DFT results

elementary step CHC* + O* → C2* + OH* on Ru(10-11) by harmonic transition-state theory on RPBE//rev-vdW-DF2 -> log10 of the forward rate coefficient in s⁻¹ per surface site at 200 °C, for unit coverages of the reactants -3.3, log10 of the forward rate coefficient in s⁻¹ per surface site at 300 °C, for unit coverages of the reactants -0.5, log10 of the forward rate coefficient in s⁻¹ per surface site at 400 °C, for unit coverages of the reactants 1.5, log10 of the reverse rate constant in s⁻¹ at 300 °C, per site at unit coverages 8.8